rev-vdW-DF2 predicts that self-diffusion in the molybdenum crystal lattice (remark: the same calculation in r2SCAN missed its lab check) has a migration barrier of the Mo self-interstitial of 0.05 eV.